We ran optB88-vdW//rev-vdW-DF2 on the reaction Si3H8* + Cl* → SiH3SiH2SiH2* + HCl* on Si-terminated C54-TiSi2(111) precovered with 10.3 Cl per nm² (in-plane cell area 1.36 nm²) (remark: the same calculation in rev-vdW-DF2 missed its lab check on clean surfaces' barriers; the surface itself rearranges; the layer rearranges into a lower form than its reference; an adsorbed state may be short-lived; the layer has a lower arrangement that the search missed; the barrier may be too high, as the path starts above the reactants' lowest state; may include a further rebuilding of the surface) and found that its transition-state energy relative to the separately adsorbed products is 1.97 eV.
We ran RPBE//rev-vdW-DF2 on the reaction SiH4* → SiH3* + H* on Si-terminated CoSi2(111) precovered with 16.1 Si per nm² (1.12 nm² cell) and found that its transition-state energy relative to the separately adsorbed products is 1.52 eV and its Ea,app (from the gas-phase reactant) is 0.86 eV.
We ran r2SCAN+rVV10//rev-vdW-DF2 on the reaction Co(CO)* → Co* + CO* on Co/Si-terminated CoSi(100) precovered with 13.7 Si per nm² (in-plane cell area 1.17 nm²) (remark: the same calculation in rev-vdW-DF2 missed its lab check on clean surfaces' barriers; an adsorbed state may be short-lived; the barrier may be too high, as the path starts above the reactants' lowest state; the saddle has no imaginary mode on a rigid slab; the slab's lower magnetic state isn't used) and found that its transition-state energy relative to the separately adsorbed products is 0.32 eV.
When the reaction of adsorbed SiH₄ with adsorbed Cl to give adsorbed SiH₃ and adsorbed HCl on Rh(111) pre-covered with 4.0 Cl atoms per nm² (in-plane cell area 1.01 nm²) is calculated with r2SCAN+rVV10//rev-vdW-DF2 (remark: the same calculation in rev-vdW-DF2 missed its lab check on clean surfaces' barriers; an adsorbed state may be short-lived; the saddle has no imaginary mode on a rigid slab; a lower path, on which other bonds change too, may exist; DFT didn't follow the whole path; the slab's lower magnetic state isn't used), the transition-state energy relative to the separately adsorbed products is 1.26 eV.
We ran r2SCAN+rVV10//rev-vdW-DF2 on the dissociation of Mo(N(CH₃)₂)4* into Mo(CH₃NCH₂)(N(CH₃)₂)3* and H* on Mo(110) with 14.3 preadsorbed Si atoms per nm² (in-plane cell area 1.75 nm²) (remark: the same calculation in rev-vdW-DF2 missed its lab check on clean surfaces' barriers; an adsorbed state may be short-lived; the surface itself rearranges) and found that its transition-state energy relative to the separately adsorbed products is 2.50 eV.
When RuOF(a) → RuO(a) + F(a) on the Ru(0001) surface with a preadsorbed boron density of 23.6 atoms/nm² (in-plane cell area 1.02 nm²) is calculated with r2SCAN+rVV10//rev-vdW-DF2 (remark: the same calculation in rev-vdW-DF2 missed its lab check on clean surfaces' barriers; the surface itself rearranges; the layer rearranges into a lower form than its reference; the layer has a lower arrangement that the search missed; the search may have missed a lower arrangement of the layer; only an estimate, as no saddle converged), the transition-state energy relative to the separately adsorbed products is 0.97 eV.
When the reaction MoCl* → Mo* + Cl* on Si-terminated tetragonal MoSi2(112) precovered with 7.3 Si per nm² (in-plane cell area 1.24 nm²) is calculated with r2SCAN+rVV10//rev-vdW-DF2 (remark: the same calculation in rev-vdW-DF2 missed its lab check on clean surfaces' barriers; the surface itself rearranges; the layer rearranges into a lower form than its reference; the saddle has no imaginary mode on a rigid slab; the layer rearranges into a higher form than its reference, and a lower one may exist; the search may have missed a lower arrangement of the layer; the products may have a lower form, or attract), the transition-state energy relative to the separately adsorbed products is 0.30 eV.
We ran rev-vdW-DF2 on AlH(CH₃)₂* dissociation to Al(CH₃)₂* and H* on the Al/Ni-terminated NiAl(110) surface at a preadsorbed CO coverage of 8.5 nm⁻² (in-plane cell area 0.94 nm²) (remark: this method missed its lab check on clean surfaces' barriers; the products may have a lower form, or attract) and found that its transition-state energy relative to the separately adsorbed products is 0.45 eV.
We ran optB88-vdW//rev-vdW-DF2 on the reaction Al(Me-amd)* → Al* + Me-amd* on Al-terminated θ-CuAl2(001) precovered with 10.9 Al per nm² (1.46 nm² cell, Me-amd: N,N'-dimethylacetamidinate) (remark: the same calculation in rev-vdW-DF2 missed its lab check on clean surfaces' barriers; an adsorbed state may be short-lived; the saddle has no imaginary mode on a rigid slab; the surface itself rearranges) and found that its transition-state energy relative to the separately adsorbed products is 0.76 eV.
When the reaction H2* → 2 H* on Ir(111) precovered with 2.5 (EtCp) per nm² (1.61 nm² cell) is calculated with RPBE//rev-vdW-DF2 (remark: the saddle is mainly another motion than the bond's breaking), the transition-state energy relative to the separately adsorbed products is 1.27 eV and the Ea,app (from the gas-phase reactant) is 0.80 eV.